First-principles data

formula	case	theory	remark	result
clean Cu(111)	ordered monolayer of the phosphonic acid C4H11O3P (R-PO(OH)2 → RPO3H* + ½ H2, R = butyl), 4.55 molecules per nm², 1 per cell	optB88-vdW on rev-vdW-DF2 geometries	not checked against measurements	reaction energy per molecule (from the uncoated surface and the gas, negative if favourable) -1.88 eV
α-cristobalite SiO2(101) with 4.9 single silanols per nm²	ordered monolayer of the aminosilane C10H16F9NSi (O-H* + R-SiMe2(NMe2) → O-SiMe2R* + HNMe2, R = 1H,1H,2H,2H-perfluorohexyl), 2.45 molecules per nm², 2 per cell	r²SCAN+rVV10 on rev-vdW-DF2 geometries	not checked against measurements	reaction energy per molecule (from the uncoated surface and the gas, negative if favourable) -1.21 eV
clean monoclinic WO3(001)	ordered monolayer of the phosphonic acid C12H27O3P (R-PO(OH)2 → RPO3H* + H*, R = dodecyl, H* on a surface anion), 1.84 molecules per nm², 1 per cell	r²SCAN+rVV10 on rev-vdW-DF2 geometries	not checked against measurements; protons moved, so the layer isn't quite the equation's product	reaction energy per molecule (from the uncoated surface and the gas, negative if favourable) -2.94 eV
clean TiO2 anatase (101)	ordered monolayer of the thiol C12H10S (R-SH → RS* + H*, R = biphenyl-4-yl, H* on a surface anion), 5.17 molecules per nm², 2 per cell	rev-vdW-DF2	not checked against measurements	reaction energy per molecule (from the uncoated surface and the gas, negative if favourable) -0.84 eV; reaction energy per area (from the uncoated surface and the gas, negative if favourable) -4.3 eV/nm²
clean Mo(110)	ordered monolayer of the carboxylic acid C9H18O2 (R-COOH → RCOO* + ½ H2, R = octyl), 4.77 molecules per nm², 1 per cell	r²SCAN+rVV10 on rev-vdW-DF2 geometries	not checked against measurements; a carboxylate has bent over, and binds through its carbon too	reaction energy per molecule (from the uncoated surface and the gas, negative if favourable) -3.06 eV
clean monoclinic HfO2(-111)	ordered monolayer of the amine C4H11N (R-NH2 → RNH2*, R = butyl), 4.58 molecules per nm², 2 per cell	BEEF-vdW on rev-vdW-DF2 geometries	not checked against measurements	reaction energy per molecule (from the uncoated surface and the gas, negative if favourable) -0.97 eV
clean Co(0001)	ordered monolayer of the amine C18H39N (R-NH2 → RNH2*, R = octadecyl), 4.76 molecules per nm², 1 per cell	rev-vdW-DF2	not checked against measurements	reaction energy per molecule (from the uncoated surface and the gas, negative if favourable) -2.21 eV; reaction energy per area (from the uncoated surface and the gas, negative if favourable) -10.5 eV/nm²; work function of the uncoated surface 5.23 eV
bare (0001)-oriented α-Al2O3 substrate	ordered monolayer of the phosphonic acid C11H23O3P (R-PO(OH)2 → RPO3H* + H*, R = undec-10-enyl, H* on a surface anion), 3.41 molecules per nm², 2 per cell	r²SCAN+rVV10 on rev-vdW-DF2 geometries	not checked against measurements; protons moved, so the layer isn't quite the equation's product; includes a rearrangement of the surface	reaction energy per molecule (from the uncoated surface and the gas, negative if favourable) -4.53 eV
clean Ru(0001)	ordered monolayer of the carboxylic acid C12H24O2 (R-COOH → RCOO* + ½ H2, R = undecyl), 5.29 molecules per nm², 1 per cell	rev-vdW-DF2	not checked against measurements	reaction energy per molecule (from the uncoated surface and the gas, negative if favourable) -2.12 eV; reaction energy per area (from the uncoated surface and the gas, negative if favourable) -11.2 eV/nm²; work function of the uncoated surface 5.35 eV
clean (111) facet of Cu2O	ordered monolayer of the thiol C12H26S (R-SH → RS* + H*, R = dodecyl, H* on a surface anion), 3.23 molecules per nm², 1 per cell	optB88-vdW on rev-vdW-DF2 geometries	not checked against measurements; a non-stoichiometric surface may be more stable; includes a rearrangement of the surface	reaction energy per molecule (from the uncoated surface and the gas, negative if favourable) -3.00 eV
clean (100) facet of TiN	ordered monolayer of the thiol C8H18S (R-SH → RS* + ½ H2, R = octyl), 3.74 molecules per nm², 1 per cell	rev-vdW-DF2	not checked against measurements	reaction energy per molecule (from the uncoated surface and the gas, negative if favourable) -1.72 eV; reaction energy per area (from the uncoated surface and the gas, negative if favourable) -6.4 eV/nm²; work function of the uncoated surface 3.20 eV
bare Au(111)	ordered monolayer of the carboxylic acid C9H18O2 (R-COOH → RCOO* + ½ H2, R = octyl), 5.49 molecules per nm², 2 per cell	rev-vdW-DF2	not checked against measurements; without the herringbone reconstruction	reaction energy per molecule (from the uncoated surface and the gas, negative if favourable) -0.38 eV; reaction energy per area (from the uncoated surface and the gas, negative if favourable) -2.1 eV/nm²; work function of the uncoated surface 5.47 eV